Simulation summary

Compound, Space group, Case, Functional, Remark, Surface energy [J/m2]
Mg2NiSi, P6_3/mmc, "(11-20) face, film 6.1 angstroms in thickness", PET-OMat-S (machine-learned potential), -, 1.09
Sc5Zn4Al, P4/mmm, "(101) surface, 13.0 Å film", r²SCAN+rVV10, -, 1.83
Mg4RhNi, P4/mmm, "(110) face, film 4.4 angstroms in thickness", PBEsol, -, 1.24
L21 Ni2MnSn, -, "(110) face, film 4.2 angstroms in thickness", PBEsol, -, 1.50
Mg4IrPtAl2, P-6m2, "(11-20) face, film 8.6 angstroms in thickness", PBEsol, -, 1.40
TlCl, Fm-3m, "(001) surface, 12.7 Å film", MACE-MPA-0 (machine-learned potential), -, 0.08
VMo3Ga2C2, P3m1, "(11-20) face, film 6.0 angstroms in thickness", HSE06, doubtful: it includes the strain energy of another functional's geometry, 2.58
UAl3, Pm-3m, "(111) surface, 9.7 Å film", LDA (VWN), not the ground state; doubtful: it includes the strain energy of another functional's geometry, 1.73
ordered Cd0.25Hg0.75S0.5Te0.5, R3m, "(11-20) face, film 10.9 angstroms in thickness", r2SCAN, -, 0.14
VPd, P4/mmm, "(110) face, film 5.6 angstroms in thickness", MEAM (force field), -, 2.41
ZrPdIn2, Cmcm, "(010) surface, 10.4 Å film", r²SCAN+rVV10, -, 1.38
AgCuIn2Te4, I-42m, "(100) face, film 6.3 angstroms in thickness", PET-OMat-S (machine-learned potential), -, 0.53
full-Heusler NbNi2Sn, -, "(110) face, film 6.5 angstroms in thickness", LDA, doubtful: it includes the strain energy of another functional's geometry, 1.80
Fe3Al, P6_3/mmc, "(0001) face, film 10.3 angstroms in thickness", HSE06, doubtful: it includes the strain energy of another functional's geometry, 1.88
eta-Ti3N2, R-3m, "(11-20) face, film 7.5 angstroms in thickness", r2SCAN, -, 2.85
Ca2MgAg3, P-3m1, "(10-10) face, film 13.0 angstroms in thickness", PET-OMAD-S (machine-learned potential), -, 0.74
BaSrPdAg, F-43m, "(110) face, film 8.1 angstroms in thickness", PET-OMAD-S (machine-learned potential), -, 0.45
SrMgPt2Si2, P-3m1, "(11-20) face, film 8.5 angstroms in thickness", PET-OMAD-S (machine-learned potential), -, 1.12
YScCSe, R3m, "(11-20) face, film 7.1 angstroms in thickness", r²SCAN+rVV10, -, 1.50
YScO2, R-3m, "(10-10) face, film 10.2 angstroms in thickness", r2SCAN, -, 1.15
TiTa2Nb2, C2/m, "(100) face, film 6.7 angstroms in thickness", PBEsol, -, 2.89
Au3InSb2, I4/mmm, "(110) surface, 5.6 Å film", HSE06, doubtful: it includes the strain energy of another functional's geometry, 0.44
CoNi2Se4, C2/m, "(010) face, film 5.4 angstroms in thickness", r2SCAN, -, 0.49
Hf3Se, I-4, "(110) surface, 15.3 Å film", r2SCAN, doubtful: it includes the strain energy of another functional's geometry, 1.63
Ba2Mg6In, C2/m, "(100) face, film 10.6 angstroms in thickness", r2SCAN, -, 0.50
HfTa2MoC4, C2/m, "(010) face, film 7.9 angstroms in thickness", HSE12+SOC, doubtful: it includes the strain energy of another functional's geometry, 3.48
Te, Pm-3m, "(311) face, film 9.5 angstroms in thickness", PBEsol, -, 0.33
PbCd4Te5, Imm2, "(100) face, film 6.9 angstroms in thickness", HSE12, doubtful: it includes the strain energy of another functional's geometry, 0.22
ordered CdSe0.6Te0.4, R3m, "(010) face, film 6.6 angstroms in thickness", PET-MAD-S 1.6 (machine-learned potential), -, 0.34
V2In, I4/mmm, "(100) surface, 4.7 Å film", r2SCAN, -, 2.02
IrBiS, Pca21, "(100) surface, 9.2 Å film", PBEsol, -, 1.05
Hf2ZrVN4, R3m, "(11-20) face, film 7.9 angstroms in thickness", PBEsol, -, 2.75